DFT results

LDA gives the Hf-V-Pd compound Hf2VPd2 (I4/mmm) a magnetization M of 0.5 Bohr magnetons per atom. PBEsol gives CaIrRhO6 (P312) a magnetization M of 0.2 Bohr magnetons per atom. rMS-RPBEl predicts that barium ruthenium iron oxide (BaRuFeO6) (P312) has a magnetization M of 0.2 Bohr magnetons per atom. r²SCAN predicts that Mn4HgSeTe4 (I-4) (remark: not the ground state) has a magnetization M of 2.0 Bohr magnetons per atom. LAK predicts that manganese iron silicide (MnFeSi4) (P4/mmm) has a magnetization M of 0.2 Bohr magnetons per atom. PBEsol gives yttrium iron sulfide (YFe2S3) (P-3m1) (remark: not the ground state) a magnetization M of 1.2 Bohr magnetons per atom. r2SCAN+rVV10 gives D022 VPd3 (I4/mmm) a magnetization M of 0.3 Bohr magnetons per atom. WC gives the Mn-Ru-Ni-Al compound MnRuNiAl (F-43m) a magnetization M of 1.0 Bohr magnetons per atom. PBEsol+SOC predicts that TiCo2In (Fm-3m) has a magnetization M of 0.3 Bohr magnetons per atom. MS1 predicts that Ni7Ge (Fm-3m) (+3.6% biaxial strain in the (001) plane, other dimensions held) has a magnetization M of 0.5 Bohr magnetons per atom. PBEsol+SOC gives TiNiIn (P63/mmc) (on the lattice of TiPtIn) a magnetization M of 0.0 Bohr magnetons per atom. r²SCAN predicts that manganese zinc cobalt selenide (MnZn2CoSe4) (P-42m) (+0.75% [001] uniaxial strain) has a magnetization M of 1.0 Bohr magnetons per atom. LDA+U predicts that iron vanadium fluoride (FeVF6) (Fm-3m) (remark: not the ground state; doubtful: the cells may be in different spin or electronic states, so their differences needn't come from the stated change) has a magnetization M of 0.9 Bohr magnetons per atom. WC predicts that cubic calcium ferrate(IV) (lattice parameters set to SrFeO3 values) has a magnetization M of 0.7 Bohr magnetons per atom. BEEF-vdW predicts that copper manganese zirconium sulfide (Cu2MnZrS4) (Fmm2) has a magnetization M of 0.0 Bohr magnetons per atom. r2SCAN+rVV10 predicts that PbSc2RuO6 (R3) (+2% biaxial strain in the (0001) plane) has a magnetization M of 0.2 Bohr magnetons per atom. r²SCAN predicts that NbNiSi2 (P4/nmm) has a magnetization M of 0.1 Bohr magnetons per atom. AM05+SOC gives the Ti-Cr-Ni-Al compound TiCrNiAl (F-43m) (+1.2% [001] uniaxial strain) a magnetization M of 0.4 Bohr magnetons per atom. TASK gives VCo3Al2 (P4/mmm) (+2.4% uniaxial strain along [001], other dimensions held) a magnetization M of 0.4 Bohr magnetons per atom. r²SCAN gives calcium nickel oxide (CaNi4O8) (R-3m) a magnetization M of 0.2 Bohr magnetons per atom. PBEsol+SOC predicts that iron telluride (P63/mmc) has a magnetization M of 1.2 Bohr magnetons per atom. PBEsol predicts that manganese(II) oxide (Cmc21) (remark: doubtful: it relaxed to a cell whose proportions differ from the given one's by over 8%) has a magnetization M of 0.0 Bohr magnetons per atom. rVV10 predicts that SmYO2Br2 (Imma) (+1% isotropic strain within the (001) plane) has a magnetization M of 0.8 Bohr magnetons per atom. PBEsol predicts that the V-Ni compound VNi (Pm-3m) has a magnetization M of 0.6 Bohr magnetons per atom. r2SCAN+rVV10 predicts that the Cu-Pd-Ni compound Cu3PdNi4 (R-3m) has a magnetization M of 0.3 Bohr magnetons per atom. PBEsol+SOC predicts that yttrium chromite (R-3c) (remark: not the ground state) has a magnetization M of 0.6 Bohr magnetons per atom. HSE06 gives Co4FeNi3 (Im-3m) a magnetization M of 1.7 Bohr magnetons per atom. mBEEF predicts that titanium tin telluride (Ti6SnTe2) (P-62m) has a magnetization M of 0.2 Bohr magnetons per atom. r²SCAN predicts that strontium europium copper arsenide (SrEuCu2As2) (P-3m1) has a magnetization M of 1.2 Bohr magnetons per atom. LDA gives Sc3Co2Zn (P4/mmm) a magnetization M of 0.0 Bohr magnetons per atom. PBEsol gives the Fe-Zn compound FeZn2 (Cmcm) a magnetization M of 0.7 Bohr magnetons per atom. AM05 predicts that vanadium chromium oxide (VCrO2) (R-3m) (remark: not the ground state) has a magnetization M of 0.8 Bohr magnetons per atom.